Calculated properties

compound, space group, method, bulk modulus [GPa]
Co4AlGa3, Im-3m, DFT (r2SCAN), 202
ordered In0.25Ga0.75Sb, "P-43m, cubic", DFT-LDA, 53
SnSi3GeC3, "Cm, monoclinic", PET-MAD-S 1.6 (machine-learned potential), 141
YNbO4 (yttrium niobate), "P2/c, monoclinic", DFT (PBEsol), 161
Hf2N2S, "P6_3/mmc, hexagonal", PET-OMAD-S (machine-learned potential), 175
W3SiC4, "P-43m, cubic", PET-OMat-S (machine-learned potential), 235
GaAlNP, "Pmm2, orthorhombic", DFT (PBEsol), 121
B1 germanium carbide, -, RPBE, 175
IrPtO4, "P-42_1m, tetragonal", SevenNet-0 (machine-learned potential), 236
ordered ZrPtSi1.5Ge0.5, "Pmm2, orthorhombic", MACE-MPA-0 (machine-learned potential), 125
CrFeTe2, "P-3m1, trigonal", SevenNet-0 (machine-learned potential), 32
MoGeSi, "I4mm, tetragonal", PET-OMAD-S (machine-learned potential), 186